Within r2SCAN, Hf2S in P-3m1 is found to have a net magnetic moment of 0.00 μB per atom.

Co3 Ga1 Gd3 in Cmcm was studied in r2SCAN, where its net magnetic moment equals 2.70 μB per atom.

Within r2SCAN, Cd2 Co3 O8 in C2/m (remark: the magnetic order is undecided) is found to have a net magnetic moment of 0.00 μB per atom.

Within r2SCAN, Bi1 Sc2 Se1 in P63/mmc is found to have a net magnetic moment of 0.00 μB per atom.

Within HSE06, calcite LuBO3 is found to have a net magnetic moment of 0.00 μB per atom.

Cu2 Mg1 Sm2 in P4/mbm was studied in r2SCAN (remark: 4f moments left out), where its net magnetic moment equals 0.00 μB per atom.

B2 PdCu in Pm-3m was studied in r2SCAN, where its net magnetic moment equals 0.00 μB per atom.

Within r²SCAN+rVV10, Ge1 K1 Nd1 S4 in P21 (remark: 4f moments left out) is found to have a net magnetic moment of 0.00 μB per atom.

double perovskite Ca2MnReO6 was studied in r²SCAN+U (remark: the magnetic order is undecided), where its net magnetic moment equals 0.40 μB per atom.

AlB2-type MgB2 in P6/mmm was studied in r²SCAN+rVV10, where its net magnetic moment equals 0.00 μB per atom.

Ca5Sn3O in I4/mcm was studied in r2SCAN (remark: the magnetic order is undecided), where its net magnetic moment equals 0.05 μB per atom.

Co1 Ru3 in Pm-3m was studied in r2SCAN, where its net magnetic moment equals 0.00 μB per atom.

Co3 Zn5 in Cmmm was studied in r2SCAN, where its net magnetic moment equals 0.57 μB per atom.

Within r²SCAN+U, Cd1 Ni1 O7 P2 in C2 is found to have a net magnetic moment of 0.00 μB per atom.

Within rev-vdW-DF2, F6 N1 S2 Sb1 in C2/m is found to have a net magnetic moment of 0.00 μB per atom.

Ag4TeSe5 in Pm was studied in r²SCAN+rVV10, where its net magnetic moment equals 0.00 μB per atom.

Within r2SCAN, Ge4 Ho3 Pd4 in Immm (remark: 4f moments left out) is found to have a net magnetic moment of 0.00 μB per atom.

Within PBEsol, Co1 Sc1 Te1 in F-43m is found to have a net magnetic moment of 0.00 μB per atom.

CaIn2F8 in C2/m was studied in optB86b-vdW, where its net magnetic moment equals 0.00 μB per atom.

Within r2SCAN, Hg1 In1 Lu1 in P63mc is found to have a net magnetic moment of 0.00 μB per atom.

tetragonal Cu2S was studied in r²SCAN+rVV10, where its net magnetic moment equals 0.00 μB per atom.

La2 Sn1 Te1 in C2/c was studied in r²SCAN+rVV10, where its net magnetic moment equals 0.00 μB per atom.

Sc2AlTi2N3 in P63/mmc was studied in r2SCAN (remark: the magnetic order is undecided), where its net magnetic moment equals 0.07 μB per atom.

Ca1 Ge2 O5 in Cmce was studied in r2SCAN, where its net magnetic moment equals 0.00 μB per atom.